Computed values

Q: What does r2SCAN give for Pt diffusing by the vacancy mechanism in wolfram (W) [Pm-3n] (substitutional on the W site, paired with V_W) (remark: not checked against measurements)?
A: The E_m (3D) is 3.68 eV, the maximum saddle-point energy of the dopant-moving jumps, with the lowest dopant–vacancy pair as zero is 3.05 eV and the vacancy–solute binding energy, positive for attraction is 0.45 eV.

Task: estimate the RPBE on r2SCAN geometries result for Cd diffusing by the vacancy mechanism in IrAl [Pm-3m] (substitutional on the Al site, paired with V_Al) (remark: not checked against measurements; activation energies built on it missed their lab check).
Answer: E_m (3D) 2.02 eV and maximum saddle-point energy of the dopant-moving jumps, with the lowest dopant–vacancy pair as zero 2.02 eV

Task: estimate the PBEsol result for diffusion of the pair of substitutional Cu and a vacancy on Ta sites along the (10-12) twin boundary in WC-type TaN (remark: not checked against measurements; the defect probably lies lower away from the boundary).
Answer: E_m along [1-210] 3.50 eV and E_m along [10-1-1] 4.74 eV

Task: estimate the optB86b-vdW on r2SCAN geometries result for Au_i migration in trimolybdenum silicide (Mo3Si) [Pm-3n] (remark: not checked against measurements).
Answer: E_m (3D) 1.44 eV and highest saddle-point energy along the Au diffusion path relative to bulk Au 8.43 eV

Q: What does RPBE on r2SCAN geometries give for Y diffusing by the vacancy mechanism in titanium monosilicide (TiSi) [Pnma] (replacing titanium, paired with a titanium vacancy, with b < c < a) (remark: not checked against measurements; activation energies built on it missed their lab check)?
A: The E_m along [010] is 3.13 eV, the upper-bound activation energy for migration in three dimensions is 3.58 eV and the maximum saddle-point energy of the dopant-moving jumps, with the lowest dopant–vacancy pair as zero is 2.78 eV.

Task: estimate the PBEsol on r2SCAN geometries result for Ga diffusing by the vacancy mechanism in Ni2Al3 [P-3m1] (substitutional on the Ni site, paired with V_Ni) (remark: not checked against measurements; the whole cell distorts, so it may depend on the cell's size; an upper bound; activation energies built on it missed their lab check).
Answer: in-plane migration barrier, (001) plane 2.75 eV, upper-bound activation energy for migration in three dimensions 2.96 eV and maximum saddle-point energy of the dopant-moving jumps, with the lowest dopant–vacancy pair as zero 1.42 eV

Q: What does PBEsol on r2SCAN geometries give for Re diffusing by the vacancy mechanism in rhodium aluminide (RhAl) [Pm-3m] (substitutional on the Rh site, paired with V_Rh) (remark: not checked against measurements; activation energies built on it missed their lab check)?
A: The E_m (3D) is 4.44 eV and the maximum saddle-point energy of the dopant-moving jumps, with the lowest dopant–vacancy pair as zero is 4.44 eV.

Task: estimate the HSE06 result for Sn_i migration in indium monophosphide (InP) (path: the lowest for long-range travel, charge 0).
Answer: E_mig 0.86 eV